DFT results

We ran r2SCAN meta-GGA on Ta₄MgC₂As (#187) and found that its E_form is -0.5 eV per atom.
We ran r2SCAN meta-GGA on PtPd5As (P4/mmm) and found that its E_form is -0.2 eV per atom.
We ran GGA-PBEsol on In4GaP4As (I-4m2) and found that its a is 4.119 Å, its c-axis lattice parameter is 29.22 Å, its theoretical density is 4.874 g cm⁻³ and its mean NN distance is 2.507 Å.
When Ag5Sn2 (P-1) is calculated with PET-MAD-S 1.6 (machine-learned potential) (remark: without LO-TO splitting), the highest optical phonon frequency at Γ is 137 cm^-1.
We ran BEEF-vdW on RaPtCl₆ (#166) (remark: doubtful) and found that its hole effective mass (harmonic mean over directions) is 3.503 m_0.
We ran mBEEF on Ca₂LiGa₃Al₄ (#115) and found that its cell volume per atom is 20 A^3/atom.
We ran mTASK on Al3Ga3P2As4 (P3m1) and found that its hole effective mass (harmonic mean over directions) is 0.280 m_0.
We ran PET-OMat-S (machine-learned potential) on K₂Al₃ (#139) and found that its compression modulus is 23 GPa.